Calculated properties

Task: estimate the HSE06 result for Tc on Hf's site in m-HfO2 (charge +2, spin 1/2, about C1 symmetry, nucleus: O with 1 Tc at 1.99 Å and 3 Hf at 2.21 to 2.33 Å, 1.99 Å from the atom with the most spin).
Answer: isotropic ¹⁷O hyperfine coupling a -0.95 MHz, axial ¹⁷O hyperfine coupling b (A∥ = a + 2b) -6.35 MHz, quadrupole coupling eQVzz/h of ¹⁷O -5.10 MHz, field-gradient asymmetry η 0.51, net spin on the atom (in its Voronoi cell) 0.021 electrons and net p spin on the atom (in its PAW sphere) 0.008 electrons

Q: What does B3LYP-D4/C-PCM give for the wet-etch step in which H3PO4 in water breaks the Ge-O bond of the GeO2 cluster model Ge(OH)3-OGe(OH)3 (associative pathway, 2 additional explicit waters, etchant concentration 1 mol/L) (remark: this method missed its lab check)?
A: The Gibbs energy rise at 25 °C (between the two points that set ωB97M-V's barrier) is 15.8 kJ/mol.

Q: What does LDA give for Pca2₁ Hf0.5Zr0.5O2 with 6.25% Gd on cation sites, compensated by vacancies on 1.56% of O sites (epitaxially strained to the (001) plane of the polar phase at +2% biaxial strain, in its own lowest-energy orientation, single Hf15Zr15Gd2O63 SQS) (remark: not checked against measurements; 4f levels left out)?
A: The calculated band gap (counting any defect levels) is 3.4 eV.

Q: What does HSE06 give for Ga_Al–O_i in α-alumina (charge +1, spin 1/2, about C1 symmetry, nucleus: Al with 6 O at 1.76 to 1.96 Å, 1.77 Å from the atom with the most spin)?
A: The quadrupole coupling eQVzz/h of ²⁷Al is -11.1 MHz, the field-gradient asymmetry η is 0.26, the net spin on the atom (in its Voronoi cell) is -0.004 electrons, the net s spin on the atom (in its PAW sphere) is -0.002 electrons and the net p spin on the atom (in its PAW sphere) is -0.003 electrons.

Q: What does r2SCAN-D4//ωB97X-D3(BJ) give for the gas-phase oxidative addition WCp2 + HBr → WHCp2Br (remark: the same calculation in ωB97M-V missed its lab check on transition metals' reaction enthalpies; strong spin-orbit coupling is left out)?
A: The reaction enthalpy at 298 K is -234.9 kJ/mol.

Task: estimate the DD-PBE0 on HSE06 geometries result for interstitial Co in diamond-cubic Ge (space group Fd-3m) (at the measured lattice, charge +1, spin 1, about Td symmetry, nucleus: Ge with 4 Ge at 2.45 to 2.49 Å and 1 Co at 2.53 Å, 2.53 Å from the atom with the most spin, mean of 4 alike).
Answer: net spin on the atom (in its Voronoi cell) 0.026 electrons

Task: estimate the rev-vdW-DF2//r2SCAN+rVV10 result for the reaction N(surface) + 3/2 F2(g) → 3 F(surface) + 1/2 N2(g) on initially bare NbN(100), after replacing 7.7 N per nm² by 3 F each (0.78 nm² cell) (remark: not checked against measurements; a rebuilt layer, which a real surface needn't reach; r2SCAN+rVV10's magnetism here may be an artefact; the slab may be too thin).
Answer: mean reaction energy (from zero up to this coverage) -9.85 eV

Q: What does BEEF-vdW on rescaled rev-vdW-DF2 geometries give for Sb in place of one Si atom 3.3 Å below the Ni/Si-terminated NiSi(010) surface (axes b < a < c) (remark: the same calculation in rev-vdW-DF2 missed its lab check on pure metals)?
A: The substitution energy (Sb taken from gaseous SbH3 minus 3/2 H2, Si returned to solid Si) is 0.11 eV and the segregation energy (from the like site 5.0 Å deep, negative if this site is favored) is -0.10 eV.

Task: estimate the ωB97X-D3(BJ) result for the TS of the silylation VCl4(g) + SiHCl3(g) → V(SiCl3)Cl3(g) + HCl(g) (doublet PES) (remark: spin-contaminated).
Answer: H-Cl distance (forming bond) 1.40 Å and H-Cl Mayer bond order (forming bond) 0.60

Q: What does PBE0-D3(BJ) on r2SCAN+rVV10 geometries give for the reaction Ge-Ge + H2 → Ge-H + H-Ge of one molecule with one Ge-Ge bond in a-GeSe (at one 2.65 Å bond selected for low transition-state energy, attacked Ge coordinated by 2 Se and 2 Ge, leaving Ge by 2 Se and 2 Ge, its other bonds at 92°, 114° and 116° to the breaking bond) (remark: barely checked against measurements; a learned potential made the glass; probably about 0.2 eV too low, to judge by coupled cluster on molecules)?
A: The transition-state energy (relative to the free gas and the empty glass) is 1.09 eV and the activation barrier (from the molecule's lowest state beside the bond) is 0.96 eV.

Q: What does LDA give for a bilayer of ZrSSe (S-Zr-Se from the bottom) on HfSe2 in AbC AbC stacking (sites lettered from the bottom, anions in capitals, strained to a common lattice) (remark: not checked against measurements; rough, as the gap is nearly or fully closed)?
A: The interlayer spacing between the facing atomic planes is 2.817 Å, the electrostatic potential step (vacuum above minus below) is -84.7 mV, the interlayer shear mode of rigid layers is 18.2 cm-1 and the interlayer breathing mode of rigid layers is 36.4 cm-1.

Task: estimate the r²SCAN result for substitutional Ni at the Rh site of the Σ5 (310)[001] symmetric tilt grain boundary in CsCl-type RhAl (one segregated atom for every 0.84 nm² of boundary) (remark: not checked against measurements).
Answer: Rice-Wang change in the work of separation per solute atom (negative if embrittling) (solute at its most stable site on either fracture surface) 0.14 eV, change in the work of separation per area (solute at its most stable site on either fracture surface) 0.03 J/m² and free-surface segregation energy from a substitutional site in bulk RhAl (negative if bound) (solute at its most stable site on either fracture surface) -0.48 eV

Task: estimate the CCSD(T)//ωB97X-D3(BJ) result for the gas-phase protolysis RhH(CO)4 + PH3 → Rh(PH2)(CO)4 + H2 (remark: the same calculation in ωB97M-V missed its lab check on transition metals' reaction enthalpies).
Answer: reaction enthalpy at 298 K 2.6 kJ/mol

Q: What does rev-vdW-DF2 give for the band of the symmetric Si-O stretch of O bonded to two Si (mixed with the symmetric Si-C stretch of CH3 bonded to Si; one mode per cell) at the reacting site after the step O-H* + SiMe3(NMe2) → O-SiMe3* + HNMe2 on Si(111), with one OH on each top Si atom (1.2 nm² cell) (remark: not checked against measurements; an idealized termination; the product may have lower forms)?
A: The infrared intensity (per cell, field normal to the surface) is 0.0 km/mol.

Task: estimate the r2SCAN on r2SCAN+rVV10 geometries result for the reaction S-S + H2O → S-OH + H-S of one molecule with one S-S bond in a-GeS2 (representative site, S–S bond 2.02 Å, attacked S bound to 1 S and 1 Ge, leaving S bound to 1 S and 1 Ge at 105° to the bond) (remark: barely checked against measurements; a learned potential made the glass; probably about 0.2 eV too low, to judge by coupled cluster on molecules; the highest of 2 saddles).
Answer: transition-state energy (relative to the free gas and the empty glass) 2.56 eV and activation barrier (from the molecule's lowest state beside the bond) 2.74 eV

Q: What does RPBE//rev-vdW-DF2 give for the reaction RuCp2* → Ru(Cp)* + (Cp)* on Al-terminated RuAl(100) precovered with 14.9 Al per nm² (1.61 nm² of surface per periodic cell) (remark: the layer is metastable; DFT didn't follow the whole path)?
A: The energy of the transition state relative to the gas-phase reactant is 0.54 eV.